Computed values

Si: silicon with 1 N and 2 Si added, structure 4f97ec
functional: PBEsol
energy referenced to the starting point: 0.79 eV

KTh2Te6 (potassium thorium telluride) (Amm2), (001) surface plane
functional: GGA-PBE
surface formation energy: 0.2 J/m²